According to PBEsol, V_{Pt}⁰ in NiPtFeMn in Imm2, #44 (32-atom supercell, elemental reference states) has a ΔEf of 2.7 eV.
At the LDA level, Al₂Ga₃P₅ in Imm2, #44 (remark: doubtful: it includes the strain energy of another functional's geometry) shows an enthalpy of formation of -0.5 eV/atom.